Simulation summary

* ordered AlAs0.25Sb0.75 in No. 25: HSE06@PBE computed bandgap 1.41 eV
* GeSb2Te4 in R3m, sheet, 1 layer: SCAN computed bandgap 0.43 eV